Calculated properties

Crystal	Space group	Theory	Permittivity at 633 nm (ε1)	Permittivity at 633 nm (ε2)
Y5Ga2Ge	I4/mcm	r2SCAN meta-GGA	-4.0	12
AlMnRuV	F-43m	r2SCAN meta-GGA	13	34
YMg7Cu5	Imm2	r2SCAN meta-GGA	-12	9.5
gamma-CuTi-type AgTi	-	r2SCAN meta-GGA	-5.9	29
Cs2AgAu	Amm2	r2SCAN meta-GGA	3.0	7.8
Ca2IrPd3Ge4	P-4m2	r2SCAN meta-GGA	-6.7	16
CaGa₂Si₂Sr	P6₃/mmc	r2SCAN meta-GGA	13	10
Bi₆Y₅Zr	C2/m	r²SCAN+rVV10	10	15
CuGa₃La	I4mm	r2SCAN meta-GGA	-3.2	28
AlPd₂V	P4/mmm	r2SCAN meta-GGA	0.53	25
Si₂SnSr₅	I4/mcm	r2SCAN meta-GGA	15	15
AuGaSrZn₂	Imm2	r2SCAN meta-GGA	-13	15